DFT results

transition-state theory on RPBE//r2SCAN+rVV10 gives the reaction O-Y(C5H5)2* + O3 → O-Y(C5H5)(C5H5O3)* (oxidant's insertion; following O-H* + YCp3 → O-Y(C5H5)2* + CpH; the grafted Y is bonded to one O and one OH of the surface) on α-cristobalite SiO2(101) with 4.9 single silanols per nm² (1.63 nm² cell) (remark: not checked against measurements; one determinant describes ozone poorly) a log10 of the rate of crossing the barrier in s⁻¹ (from the gas at 1 Torr, per free site, 100 °C) of -1.8, a log10 of the rate of crossing the barrier in s⁻¹ (from the gas at 1 Torr, per free site, 200 °C) of -1.2, a log10 of the rate of crossing the barrier in s⁻¹ (from the gas at 1 Torr, per free site, 300 °C) of -0.8, a log10 of the rate of crossing the barrier in s⁻¹ (from the gas at 1 Torr, per free site, 400 °C) of -0.5, a log10 of the rate constant of crossing the barrier in s⁻¹ (from the adsorbed state, 100 °C) of 7.5 and a log10 of the rate constant of crossing the barrier in s⁻¹ (from the adsorbed state, 200 °C) of 8.4.
transition-state theory on rev-vdW-DF2//r2SCAN+rVV10 predicts that the reaction SiCl4(g) → SiCl3* + Cl* (dissociative adsorption; SiCl3 goes to the Ge rest atom and Cl to the Ge adatom) at an adatom and the nearest rest atom (bare Ge and bare Ge) on clean (111) surface of germanium in its 2×2 adatom reconstruction (1.66 nm² cell) (remark: r2SCAN+rVV10 missed its lab check on barriers) has a log10 of the rate of crossing the barrier in s⁻¹ (from the gas at 1 Torr, per free site, 300 °C) of -0.7, a log10 of the rate of crossing the barrier in s⁻¹ (from the gas at 1 Torr, per free site, 400 °C) of -0.4, a log10 of the rate of crossing the barrier in s⁻¹ (from the gas at 1 Torr, per free site, 500 °C) of -0.1, a log10 of the rate constant of crossing the barrier in s⁻¹ (from the adsorbed state, 300 °C) of 6.7, a log10 of the rate constant of crossing the barrier in s⁻¹ (from the adsorbed state, 400 °C) of 7.5 and a log10 of the rate constant of crossing the barrier in s⁻¹ (from the adsorbed state, 500 °C) of 8.0.